Simulation summary

1. ScCu₂AlGa₂ [No. 66]: mBEEF density of electronic states g(E) within roughly 0.4 eV on either side of the Fermi level 0.290 states/eV per atom
2. Ti₂Cu₃Al [No. 194], Ga-for-Al substitution, 1 in 6: r²SCAN density of electronic states g(E) within roughly 0.4 eV on either side of the Fermi level 0.627 states/eV per atom, degree of spin polarisation around EF 14.43 %, total spin magnetic moment of the cell 18.03 μB, maximum spin magnetic moment on a single atom 1.200 μB
3. hexagonal NbSi₂: DFT-LDA density of electronic states g(E) within roughly 0.4 eV on either side of the Fermi level 0.324 states/eV per atom
4. MnWB₄ [No. 11]: GGA-PBEsol density of electronic states g(E) within roughly 0.4 eV on either side of the Fermi level 0.381 states/eV per atom, degree of spin polarisation around EF 10.07 %, maximum spin magnetic moment on a single atom 0.494 μB, excess enthalpy over a mechanical mixture of R3̄m MnB₂ and R3̄m WB₂ 45.77 meV/atom